We ran DFT-LDA on an IrV5(100) slab (Cmmm, orthorhombic) (8.5 Å thick) and found that its WF is 4.60 eV.

When a K2N2F(010) slab (C2/m, monoclinic) (7.6 Å thick) is calculated with rMS-RPBEl, the WF is 1.07 eV.

When a two-dimensional crystal of PtTaSe5 (Cmcm, orthorhombic) (thickness of 2 layers) is calculated with N12-SX, the WF is 5.50 eV.

When a SnIn8(110) slab (I4/mmm, tetragonal) (20.4 Å thick) is calculated with GGA-PBEsol, the WF is 4.07 eV.

When a Co4Mn(101) slab (I4/m, tetragonal) (8.7 Å thick) is calculated with r²SCAN, the WF is 4.42 eV.

We ran HSE on a Zn2CuTa(110) slab (P4mm, tetragonal) (5.9 Å thick) and found that its WF is 4.27 eV.

We ran HSE on a NiRu5(10-10) slab (R32, rhombohedral) (6.6 Å thick) and found that its WF is 4.48 eV.

When the (001) surface of Ta2WGe6 (C222) (13.4 Å film) is calculated with SCAN+rVV10, the WF is 4.40 eV.

We ran r²SCAN on a GaAg2AuLa4(10-10) slab (R-3m, rhombohedral) (4.6 Å thick) and found that its WF is 2.78 eV.

When a W6V7(10-11) slab (R-3m, rhombohedral) (8.4 Å thick) is calculated with SG4, the WF is 4.23 eV.

When the (11-20) surface of Zr4AsN2S (P-6m2) (6.8 Å film) is calculated with r²SCAN, the WF is 3.31 eV.

We ran r²SCAN on a Ti4CSb2(001) slab (I4/mmm, tetragonal) (7.0 Å thick) and found that its WF is 3.60 eV.

We ran DFT-LDA on an Ir2HfMg(110) slab (P4/mmm, tetragonal) (11.4 Å thick) and found that its WF is 4.42 eV.

We ran HSE on a PtFe8(100) slab (I4/mmm, tetragonal) (4.3 Å thick) and found that its WF is 3.69 eV.

When the (100) surface of YRu2GeSi (I4mm) (6.2 Å film) is calculated with r²SCAN, the WF is 4.39 eV.

We ran r2SCAN+SOC on a WSb2S(010) slab (C2/m, monoclinic) (6.4 Å thick) and found that its WF is 4.26 eV.

When the (11-20) surface of HfTi3As2P2 (P3m1) (3.6 Å film) is calculated with GGA-PBEsol, the WF is 4.77 eV.

When the (001) surface of TaMoB (Cmcm) (7.9 Å film) is calculated with HSE, the WF is 3.75 eV.

We ran r2SCAN+SOC on the (110) surface of Y5AgIn4 (P4/mmm) (10.0 Å film) and found that its WF is 3.49 eV.

We ran r²SCAN on the (101) surface of Mg3PtAu2 (P4/mmm) (12.1 Å film) and found that its WF is 3.78 eV.

When a ZnMgSrGe2(100) slab (I-4m2, tetragonal) (4.4 Å thick) is calculated with GGA-PBEsol, the WF is 3.09 eV.

When an Al2Pt3La(110) slab (Cmcm, orthorhombic) (6.3 Å thick) is calculated with rev-vdW-DF2, the WF is 3.92 eV.

When a Cu2LaP2(100) slab (I4/mmm, tetragonal) (5.8 Å thick) is calculated with DFT-LDA, the WF is 4.31 eV.

We ran GGA-PBEsol on a Zn2BaAsSb(100) slab (P4/nmm, tetragonal) (9.7 Å thick) and found that its WF is 3.59 eV.